DFT results

1. AgInSn (No. 160), (11-20) face, film thickness 8.4 Å: optB88-vdW (remark: doubtful: it includes the strain energy of another functional's geometry) specific surface energy 0.38 J/m2
2. RuGaF6 (R-3), neutral F vacancy, 32-atom cell: r2SCAN meta-GGA total spin moment ms of the cell 5 μB, maximum site-projected spin moment 1.461 μB
3. Hf2PtAl2 (No. 127), neutral point defect Hf_Pt, 40-site supercell: MVS electronic density of states near the Fermi level (within about 0.4 eV) 0.437 states/eV per atom
4. ordered Cd0.25Zn0.75S0.625Se0.375 (No. 156), neutral point defect Zn_i, 48-atom simulation cell, with respect to the elemental phases: PET-OMat-S+D3(BJ) (machine-learned potential) (remark: doubtful: the cells may differ in a second way, such as a distortion that only some of them made, so their differences needn't come from the stated change) formation enthalpy 1.89 eV